Calculated properties

1. PdCu2Au6 [No. 12]: r²SCAN reflectance at a wavelength of 450 nm 51 %, reflectance at a wavelength of 550 nm 58 %, reflectance at a wavelength of 633 nm 64 %, reflectance at a wavelength of 650 nm 65 %
2. V3AuC2 [No. 194]: r²SCAN reflectance at a wavelength of 450 nm 51 %, reflectance at a wavelength of 550 nm 56 %, reflectance at a wavelength of 633 nm 61 %, reflectance at a wavelength of 650 nm 60 %
3. CaYSb [No. 139]: r2SCAN+rVV10 reflectance at a wavelength of 450 nm 40 %, reflectance at a wavelength of 550 nm 32 %, reflectance at a wavelength of 633 nm 28 %, reflectance at a wavelength of 650 nm 28 %
4. BaNiP [P21/c]: r²SCAN reflectance at a wavelength of 450 nm 35 %, reflectance at a wavelength of 550 nm 40 %, reflectance at a wavelength of 633 nm 46 %, reflectance at a wavelength of 650 nm 47 %
5. LaGaAl2 [Amm2]: r²SCAN reflectance at a wavelength of 450 nm 60 %, reflectance at a wavelength of 550 nm 62 %, reflectance at a wavelength of 633 nm 65 %, reflectance at a wavelength of 650 nm 65 %
6. Au8In2Al [Immm]: r²SCAN reflectance at a wavelength of 450 nm 66 %, reflectance at a wavelength of 550 nm 69 %, reflectance at a wavelength of 633 nm 71 %, reflectance at a wavelength of 650 nm 72 %
7. MgPd3Al9 [No. 12]: r²SCAN reflectance at a wavelength of 450 nm 69 %, reflectance at a wavelength of 550 nm 67 %, reflectance at a wavelength of 633 nm 67 %, reflectance at a wavelength of 650 nm 67 %
8. La3Mg4Ge4 [Immm]: r²SCAN reflectance at a wavelength of 450 nm 49 %, reflectance at a wavelength of 550 nm 46 %, reflectance at a wavelength of 633 nm 42 %, reflectance at a wavelength of 650 nm 43 %
9. Y8PtSe3S4 [No. 166]: r²SCAN reflectance at a wavelength of 450 nm 30 %, reflectance at a wavelength of 550 nm 36 %, reflectance at a wavelength of 633 nm 43 %, reflectance at a wavelength of 650 nm 46 %
10. MgGa2 [No. 194]: r²SCAN reflectance at a wavelength of 450 nm 72 %, reflectance at a wavelength of 550 nm 75 %, reflectance at a wavelength of 633 nm 72 %, reflectance at a wavelength of 650 nm 70 %
11. Ca8AlSn2 [No. 71]: r²SCAN reflectance at a wavelength of 450 nm 51 %, reflectance at a wavelength of 550 nm 51 %, reflectance at a wavelength of 633 nm 52 %, reflectance at a wavelength of 650 nm 51 %
12. YPt3B [P21/m]: r²SCAN reflectance at a wavelength of 450 nm 49 %, reflectance at a wavelength of 550 nm 51 %, reflectance at a wavelength of 633 nm 54 %, reflectance at a wavelength of 650 nm 55 %
13. La4CO2S [No. 10]: r²SCAN reflectance at a wavelength of 450 nm 17 %, reflectance at a wavelength of 550 nm 18 %, reflectance at a wavelength of 633 nm 30 %, reflectance at a wavelength of 650 nm 31 %
14. V2RhPd [P4/mmm]: r²SCAN reflectance at a wavelength of 450 nm 63 %, reflectance at a wavelength of 550 nm 62 %, reflectance at a wavelength of 633 nm 65 %, reflectance at a wavelength of 650 nm 65 %
15. WCo5 [P-62m]: r²SCAN reflectance at a wavelength of 450 nm 60 %, reflectance at a wavelength of 550 nm 61 %, reflectance at a wavelength of 633 nm 58 %, reflectance at a wavelength of 650 nm 58 %
16. ScCu2Au [No. 139]: r²SCAN reflectance at a wavelength of 450 nm 42 %, reflectance at a wavelength of 550 nm 48 %, reflectance at a wavelength of 633 nm 50 %, reflectance at a wavelength of 650 nm 51 %